First-principles data

HISS run on In on Al's site near the interface of amorphous Al2O3 on amorphous InGaZnO4, 5.1 Å into the amorphous Al2O3 from interface 1, at a site bonded to 5 O, Fermi level at the VBM of amorphous InGaZnO4, against tetragonal In and fcc Al (remark: one site in one model; a hybrid's energy for a metal is a doubtful reference; not checked against measurements) finished: E_f (q = 0) = 5.03 eV
optB88-vdW//rev-vdW-DF2 run on cyclo[CCHCHCHCHCH] adsorbed on Ir(111) (remark: the same calculation in rev-vdW-DF2 missed its lab check) finished: formation energy relative to CH4(g) and H2(g) = 5.32 eV